At the DFT-r2SCAN level, an O vacancy with added 2 H near the interface of Al2O3 on In0.5Ga0.5As(110) (0.3 Å into the amorphous Al2O3 from interface 1, the upper (110) face of In0.5Ga0.5As against Al2O3) (remark: one site in one model; shallow levels aren't counted; includes a wider rearrangement of the stack) shows a stable charge across the gap of In0.5Ga0.5As of 2 e.